formula	space group	case	theory	calculated smallest direct gap [eV]
Ga1 La1 O4 Sr1	I4mm	-1.5% biaxial strain parallel to (100), zero out-of-plane strain	DFT-PBEsol	3.490